1. ScZr2Ga (P4/mmm): DFT-r2SCAN 3d-projected electron count per Sc site in the occupied bands 1.8, DOS-weighted average of E − EF over occupied Sc 3d states -1.34 eV, 4d-projected electron count per Zr site in the occupied bands 3.2, DOS-weighted average of E − EF over occupied Zr 4d states -1.42 eV, 4s-projected electron count per Ga site in the occupied bands 1.2, DOS-weighted average of E − EF over occupied Ga 4s states -6.71 eV
2. Tl2PbHfSe4 (C2/c): r2SCAN+rVV10 6s-projected electron count per Tl site in the occupied bands 1.9, thallium 6s band centre (filled states only, valence band top at zero) -5.05 eV, 6p-projected electron count per Tl site in the occupied bands 1.0, 6s-projected electron count per Pb site in the occupied bands 1.9, lead 6s band centre (filled states only, valence band top at zero) -7.58 eV, 6p-projected electron count per Pb site in the occupied bands 1.6